Crystal, Space group, Case, Functional, Remark, Result
monoclinic MgBeHg₄S₆, Cm, -, hybrid DFT (HSE06), -, MgHg₂S₃–BeHg₂S₃ mixing energy (Cmc21 endmembers as reference) 8.370 meV/atom
Ba2SeTe, Pmmn, "(010) surface, 16.9 Å film", SCAN, -, electron affinity (EA) 2.4 eV
triclinic Sn₃PtSSe₇, P1, "Cl substitutional on Se (Cl_Se) (site 7 of 7), 1 of 14 replaced", hybrid DFT (HSE06), doubtful: it includes the strain energy of another functional's geometry, ΔE_sub -0.3 eV
WTi2O6, P-31m, -, DFT (LDA), -, total magnetic moment per atom 0.1 μB/atom